Simulation summary

According to PBE0-D3(BJ)/SMD//B3LYP-D4, hydrolytic cleavage of the titanium–oxygen bond of the TiO2 model compound Ti(OH)3-OTi(OH)3 by H3O⁺ in aqueous acid (3 further explicit waters, etchant at 1 mol/L, hydrolysis) (remark: this method missed its lab check; the change with temperature is unreliable; the metal has fewer neighbors than in many solids, so may react far more easily than its film; the metal may hold too few waters; ωB97M-V's barriers on metals are below measured ones; forms with a further bridge, which can be much lower, were left out) has a lg(k/s⁻¹) per bond from Eyring theory at 160 °C and c(etchant) = 1 mol/L of 3.7.
At the PBE0-D3(BJ)/SMD//B3LYP-D4 level, the aqueous cleavage of the Si-O bond of Si(OH)3-OSO2OH (a cluster model of SiO2 in sulfuric acid) by H3PO4 with H3O⁺ (3 further explicit waters, etchant at 1 mol/L, its parts already together, associative path) (remark: this method missed its lab check; the change with temperature is unreliable) shows a decadic logarithm of the Eyring–Polanyi rate per bond in s⁻¹ at 80 °C with the pre-formed etchant complex at 1 mol dm⁻³ of 5.7 and a decadic logarithm of the Eyring–Polanyi rate per bond in s⁻¹ at 160 °C with the pre-formed etchant complex at 1 mol dm⁻³ of 6.1.
According to ωB97M-V/C-PCM//B3LYP-D4, the oxidation by aqueous H2O2 plus HCl of the Si-Si back bond of SiH(OH)-Si on an edge of an H-capped Si10 cluster ((100) model) (3 further explicit waters, etchant at 1 mol/L, its parts already together, multistep oxidation) (remark: this method missed its lab check; the change with temperature is unreliable) has a decadic logarithm of the Eyring–Polanyi rate per bond in s⁻¹ at 80 °C with the pre-formed etchant complex at 1 mol dm⁻³ of -4.8.
According to LC-ωPBE-D3(BJ)/SMD//B3LYP-D4, aqueous-phase H3PO4 attack cleaving the B–O linkage of a BF2-OSi(OH)3 cluster representing borosilicate glass (3 further explicit waters, etchant at 1 mol/L, associative path) (remark: this method missed its lab check; the change with temperature is unreliable; rough, as its top isn't a saddle) has a lg(k/s⁻¹) per bond from Eyring theory at 80 °C and c(etchant) = 1 mol/L of 0.8.
At the r²SCAN-D4/SMD//B3LYP-D4 level, the aqueous cleavage of the Si-O bond of Si(OH)2-O in the ring Si(OH)2O(SiH2O)4 (a cluster model of SiO2) by F⁻ with NH4⁺ (3 further explicit waters, etchant at 1 mol/L, its parts already together, associative path) (remark: this method missed its lab check; the change with temperature is unreliable) shows a decadic logarithm of the Eyring–Polanyi rate per bond in s⁻¹ at 80 °C with the pre-formed etchant complex at 1 mol dm⁻³ of 3.8.
According to LC-ωPBE-D3(BJ)/SMD//B3LYP-D4, aqueous Si–Si hydrolysis of the silicon model cluster Si(OH)3–SiF3 (3 further explicit waters, in pure water, associative path) (remark: this method missed its lab check; the change with temperature is unreliable) has a decadic logarithm of the Eyring–Polanyi rate per bond in s⁻¹ at 80 °C in neat water of 1.9 and a decadic logarithm of the Eyring–Polanyi rate per bond in s⁻¹ at 160 °C in neat water of 2.4.
At the r²SCAN-D4/SMD//B3LYP-D4 level, Si–N bond cleavage in the silicon nitride cluster model Si(OH)3-NHSi(OH)3 by two HF molecules in aqueous solution (3 further explicit waters, etchant at 1 mol/L, its parts already together, associative path) (remark: this method missed its lab check; the change with temperature is unreliable; ωB97M-V's Si-N barriers are far below those from measured etch rates) shows a decadic logarithm of the Eyring–Polanyi rate per bond in s⁻¹ at 80 °C with the pre-formed etchant complex at 1 mol dm⁻³ of 7.8.
At the ωB97M-V/C-PCM//B3LYP-D4 level, the aqueous cleavage of the Si-N bond of SiF3-NHSi(NH2)3 (a cluster model of silicon nitride) by water (3 further explicit waters, in pure water, associative path) (remark: this method missed its lab check; the change with temperature is unreliable; ωB97M-V's Si-N barriers are far below those from measured etch rates) shows a decadic logarithm of the Eyring–Polanyi rate per bond in s⁻¹ at 80 °C in neat water of 4.2 and a decadic logarithm of the Eyring–Polanyi rate per bond in s⁻¹ at 160 °C in neat water of 5.5.
According to PBE0-D3(BJ)/SMD//B3LYP-D4, H2O2/F⁻ oxidation of the Si-Si bond in the silicon cluster model SiH2F-SiH3, in water (3 further explicit waters, etchant at 1 mol/L, its parts already together, multistep oxidation) (remark: this method missed its lab check; the change with temperature is unreliable) has a decadic logarithm of the Eyring–Polanyi rate per bond in s⁻¹ at 80 °C with the pre-formed etchant complex at 1 mol dm⁻³ of 5.7.
According to ωB97M-V/C-PCM//B3LYP-D4, Si-N scission by HF with HCl (aqueous, SiCN modeled as the cluster Si(CH3)3-NHSiH3) (3 further explicit waters, etchant at 1 mol/L, its parts already together, direct path with no adduct) (remark: this method missed its lab check; the change with temperature is unreliable; ωB97M-V's Si-N barriers are far below those from measured etch rates) has a decadic logarithm of the Eyring–Polanyi rate per bond in s⁻¹ at 80 °C with the pre-formed etchant complex at 1 mol dm⁻³ of 7.0.
According to DLPNO-CCSD(T)/CBS//B3LYP-D4 plus ωB97M-V/SMD solvation, Si-H bond breaking of SiH2(CH3)-H, modeling H-rich SiC or SiCO, by HF2⁻ in aqueous medium (3 further explicit waters, etchant at 1 mol/L, associative path) (remark: this method missed its lab check; the change with temperature is unreliable) has a lg(k/s⁻¹) per bond from Eyring theory at 80 °C and c(etchant) = 1 mol/L of -1.3.
According to LC-ωPBE-D3(BJ)/SMD//B3LYP-D4, Si–O bond cleavage in Si(OSiH3)3-OSiH3 (a cluster model of SiO2) by H2PO4⁻ in aqueous solution (3 further explicit waters, etchant at 1 mol/L, associative path) (remark: this method missed its lab check; the change with temperature is unreliable) has a lg(k/s⁻¹) per bond from Eyring theory at 80 °C and c(etchant) = 1 mol/L of 3.3 and a lg(k/s⁻¹) per bond from Eyring theory at 160 °C and c(etchant) = 1 mol/L of 3.0.